Calculated properties

Q: What does PBEsol on HSE06 geometries give for the Re_Al defect in corundum (Al2O3) (charge +2, spin 1, about C1 symmetry, nucleus: O with 1 Re at 1.90 Å and 3 Al at 1.90 to 2.11 Å, 1.9 Å from the atom with the most spin) (remark: the sign means little, as η is near 1)?
A: The e²qQ/h for ¹⁷O is 2.59 MHz.

Task: estimate the r2SCAN on HSE06 geometries result for the N_O-S_O associate in monoclinic HfO2 in P21/c, no. 14 (charge 0, spin 1/2, on the O site with 4 Hf at a mean 2.20 Å and the O site with 3 Hf at a mean 2.08 Å, about C1 symmetry, nucleus: O with 4 Hf at 2.14 to 2.30 Å, 5.36 Å from the atom with the most spin) (remark: this charge is never the stable one; the sign means little, as η is near 1).
Answer: e²qQ/h for ¹⁷O 0.89 MHz